Calculated properties

We ran r²SCAN on orthorhombic calcium iron nitride CaFeN3 (Pmma, orthorhombic) and found that its highest spin moment in any atom-centred sphere is 2.35 Bohr magnetons.

We ran r²SCAN+U on rhombohedral Co3Sb4O6F6 (R3, rhombohedral) and found that its m_n* parallel to the (001) plane is 0.60 m0 and its m_e*[001] is 0.60 m0.

When Ni8Ge2Si (C2/m) is calculated with r²SCAN, the ρλ along the worst axis is 13.5 ×10⁻¹⁶ Ω m².

We ran r²SCAN on monoclinic potassium neptunium oxide KNp3O9 (Pm, monoclinic) and found that its first-neighbor distance r(Np–O) is 1.89 Å and its first-neighbor distance r(K–O) is 2.85 Å.